DFT results

Task: estimate the DFT (PBE) result for Na4 O12 Sb1 Ta3 in P-1.
Answer: enthalpy of mixing ΔH_mix from the Pnma end members NaTaO3 and NaSbO3 -6.935 meV per atom